{"formula": "Ni₅Ba₆O₁₅", "sg": "#155", "xc": "SOGGA11", "largest spin moment on one atom [μB]": 1.522}
{"formula": "AlCuAu", "sg": "#40", "case": "palladium on the gold site, sublattice concentration 1/12", "xc": "DFT-HSE06", "substitution energy [eV]": -1.0}